Calculated properties

Ag<sub>2</sub>GaSc<sub>4</sub>Zn [No. 166], (11-20) facet, 4.7 Å thick layer by PBEsol => surface energy per unit area 1.37 J m⁻²
OZr<sub>2</sub> [No. 136], (001) facet, 8.1 Å thick layer by LDA (remark: doubtful: it includes the strain energy of another functional's geometry) => surface energy per unit area 2.08 J m⁻²
Ag2AsSe3 [Imm2], (010) surface, 6.0 Å film by HSE06 (remark: doubtful: it includes the strain energy of another functional's geometry) => surface energy per unit area 0.17 J m⁻²
CoGe<sub>2</sub>PdSi<sub>2</sub> [No. 160], (11-20) facet, 7.9 Å thick layer by r2SCAN+rVV10 => surface energy per unit area 1.37 J m⁻²
Ge<sub>2</sub>PdZr<sub>2</sub> [No. 127], (100) facet, 6.6 Å thick layer by SevenNet-l3i5 (machine-learned potential) => surface energy per unit area 1.50 J m⁻²
HgI<sub>4</sub>SnTl<sub>2</sub> [No. 12], (010) facet, 9.3 Å thick layer by HSE12s (remark: doubtful: it includes the strain energy of another functional's geometry) => surface energy per unit area 0.10 J m⁻²
Ni<sub>3</sub>Sc<sub>2</sub>Zn [No. 194], (10-10) facet, 12.9 Å thick layer by PET-OMat-S (machine-learned potential) => surface energy per unit area 1.63 J m⁻²
ordered Cd<sub>0.75</sub>Hg<sub>0.25</sub>S<sub>0.5</sub>Se<sub>0.5</sub> [No. 160], (11-20) facet, 6.3 Å thick layer by HSE06 => surface energy per unit area 0.33 J m⁻²